When lutetium copper zinc oxide (LuCuZn2O4) (R-3m) is calculated with r²SCAN, the formation energy is -2.09 eV per atom.
We ran r²SCAN on the Pt-Zn compound Pt8Zn (I4/mmm) and found that its volume is 15.1 Å³ per atom.
We ran r²SCAN on the (111) surface of FeCoNi2 (P4/mmm) and found that its work function is 4.92 eV.
We ran r2SCAN+U on LiBa15GdNi15O32 (P1) and found that its largest atomic moment is 6.85 μB, its magnetisation is 0.00 T and its lead of parallel spins over the best other order is -1 meV per magnetic atom.
When TlO(OH) (Pmn21) is calculated with r2SCAN+rVV10, the volume is 11.2 Å³ per atom.
We ran r²SCAN on titanium tungsten oxide (Ti2WO) (P4/nmm) and found that its bulk modulus is 204 GPa.
When a (110)-oriented half-Heusler HfPtSn surface is calculated with r2SCAN+rVV10, the surface energy is 2.21 J/m².
When nickel indium silicide (Ni2InSi2) (I4/mmm) is calculated with r2SCAN+rVV10, the calculated band gap is 0.00 eV.